Calculated properties

a-SiO2 with an OH site density of 4.1 sites/nm², reaction C5H10F3OSi* + H* → C5H11F3OSi at a full inhibitor layer of (dimethylamino)dimethyl(3,3,3-trifluoropropyl)silane (bound by SiMe2(C2H4CF3)(NMe2) + H* → SiC5H10F3* + C2H7N; 2.1 per nm²), 1.45 nm² periodic slab model by transition-state theory on optB88-vdW//r²SCAN+rVV10 (remark: r2SCAN+rVV10 missed its lab check on layers' densities and losses; one patch of a glass that a learned potential made; the reference surface relaxed to a lower form; the slab has a lower form) -> Arrhenius activation energy of desorption of the gaseous product (250 °C) 1.09 eV, log10 of the rate constant of desorption of the gaseous product in s⁻¹ (250 °C) 7.4
a-HfO2 with an OH site density of 6.7 sites/nm², reaction C8H18O3P* + H2O → OctPO3H2 + OH* at a full inhibitor layer of octylphosphonic acid (bound by OctPO3H2 + OH* → PC8H17O3* + H* + H2O; 5.0 per nm²), 1.19 nm² supercell, gas pressure 10 Pa by transition-state theory on ωB97M-V//r²SCAN+rVV10 (remark: r2SCAN+rVV10 missed its lab check on layers' densities and losses; one patch of a glass that a learned potential made; other bonds change too; with estimated vibrations) -> Arrhenius activation energy of desorption of the gaseous product (250 °C) 1.29 eV, log10 of the rate constant of desorption of the gaseous product in s⁻¹ (250 °C) 9.9